HfZrO4 in No. 88 was studied in PBE (remark: doubtful: it includes the strain energy of another functional's geometry), where its formation enthalpy equals -3.5 eV per atom.
MgCdZnTe3 in No. 156 (biaxial ε_∥ = -0.5%, (0001) plane) was studied in PBE (remark: without LO-TO splitting), where its highest-frequency Γ mode without LO–TO splitting equals 257 cm^-1.
In the lab, C (diamond, Fd-3m) shows an electron mass of 0.386 m_e (single crystal, conductivity, time-resolved cyclotron resonance). lonsdaleite (C) in No. 194 was studied in rSCAN, where its conduction-band effective mass equals 0.37 m_0.
BaSnZr2O6 in No. 25 was studied in PBEsol (remark: doubtful), where its m_h* (harmonic average over directions) equals 2.293 m_0.
Within r2SCAN, Co4B3 in C2/c is found to have a D(E) averaged from about 0.4 eV below to about 0.4 eV above E_F of 0.882 states/eV per atom.
Sr2HfZrO6 in Pmm2 was studied in PBEsol, where its ρ equals 6.428 g/cm^3, its mean nearest-neighbour (NN) spacing equals 2.166 angstrom, its cell parameter a equals 4.105 angstrom, its unit-cell parameter b equals 8.216 angstrom, its unit-cell edge length c equals 4.144 angstrom and its average nearest-neighbor distance at the 6-coordinate Zr site equals 2.068 angstrom.
A sheet of Bi3SbTe6 (+0.8% biaxial strain in its plane) was studied in PET-OMat-S (machine-learned potential), where its ΔE vs. the undeformed cell equals 0.824 meV/atom and its average in-plane stress (tensile positive) equals 0.479 N/m.
In the lab, Ga0.75Al0.25As (alloy, F-43m) shows a band gap of 1.81 eV (film, 300 K, direct, reflectivity). Ga3AlAs4 in Amm2 (-4.5% uniaxial strain along [001], other dimensions held) was studied in HSE06@PBE, where its calculated band gap equals 1.3 eV.
Ge4S3Se5 in No. 5 (biaxial ε_∥ = -1%, (001) plane) was studied in PBE (remark: doubtful), where its m_h* (harmonic average over directions) equals 1.662 m_0.
Hf2TiCN2 in Imm2 (+2.25% biaxial strain in the (001) plane) was studied in r2SCAN, where its cell parameter a equals 3.232 angstrom, its unit-cell parameter b equals 4.590 angstrom, its unit-cell edge length c equals 9.368 angstrom, its ρ equals 10.63 g/cm^3, its mean nearest-neighbour (NN) spacing equals 2.225 angstrom and its distance from nitrogen to the closest atom in its first coordination shell equals 2.231 angstrom.
When IrO2 (P42/mnm) is measured, the density is 11.7 g/cm³ and a = 4.49, c = 3.14 Å (rutile). Within r2SCAN, IrO2 in No. 136 is found to have a ρ of 11.54 g/cm^3, a mean nearest-neighbour (NN) spacing of 1.968 angstrom, a cell parameter a of 4.507 angstrom, a unit-cell edge length c of 3.178 angstrom and a shortest interatomic distance involving Ir of 1.968 angstrom.
RuTaCN in No. 186 was studied in r2SCAN, where its D(E) averaged from about 0.2 eV below to about 0.2 eV above E_F equals 0.180 states/eV per atom.
K4Ag2AsBi in No. 38 (biaxial ε_∥ = +3%, (001) plane) was studied in PBEsol (remark: doubtful), where its one-third of the trace of the high-frequency dielectric tensor equals 7.707 and its long-wavelength index of refraction (isotropic average) equals 2.776.
InAl2N3 in No. 36 (+0.75% strain applied along the [001] axis) was studied in r2SCAN, where its ΔE vs. the undeformed cell equals 0.500 meV/atom and its applied uniaxial stress (σ > 0 for tension) equals 1.921 GPa.
GeSi3O8 in C2/m (-0.75% biaxial strain in the (100) plane) was studied in HSE06@PBE, where its calculated band gap equals 6.1 eV.
GeSc2SeTe3 in No. 44 (+0.75% strain applied along the [001] axis) was studied in PBEsol, where its average volume per atom equals 27 A^3/atom.